DFT results

Crystal & System & Method & Remark & log₁₀ of the equilibrium fractional surface coverage of the undissociated molecule at 250 °C, reactions excluded \\
\hline
amorphous SiO2 with 4.1 OH per nm² & bis(ethylcyclopentadienyl)ruthenium adsorbed on a full inhibitor layer of acetylacetone (enol) (bound by Hacac → C5H7O2* + H*; 0.7 per nm²), 1.45 nm² cell, gas at 10 Pa & transition-state theory on HSE06-D3(BJ)//r2SCAN+rVV10 & not checked against measurements; one patch of a glass that a learned potential made; the slab has a lower form; with estimated vibrations & -4.2 \\
amorphous Si$_3$N$_4$ (4.3 NH$_2$ and 4.3 NH per nm²) with MoF$_6$ chemisorbed at a surface N-H site as N-MoF$_5$* after loss of HF & H2 adsorbed, 1.16 nm² supercell, gas pressure 10 Pa & transition-state theory on optB88-vdW//r2SCAN+rVV10 & not checked against measurements; one patch of a glass that a learned potential made; the precursor's own reaction is doubtful; the slab has a lower form & -7.1 \\
clean tungsten (110) surface & bis(tert-butylimido)bis(dimethylamido)molybdenum adsorbed on a full inhibitor layer of acetylacetone (enol) (bound by Hacac → C5H7O2* + ½ H2; 2.7 per nm²), less one molecule per cell,, 1.48 nm² supercell, gas pressure 10 Pa & transition-state theory on optB88-vdW//r2SCAN+rVV10 & not checked against measurements; the inhibitors move aside, over an unknown barrier; with estimated vibrations & -15.3 \\
clean ruthenium (10$\bar{1}$0) surface & H2 adsorbed, 0.92 nm² supercell, gas pressure 10 Pa & transition-state theory on r2SCAN+rVV10 & r2SCAN+rVV10's magnetism here may be an artefact; the adsorbed molecule has a nearly broken bond & -2.7 \\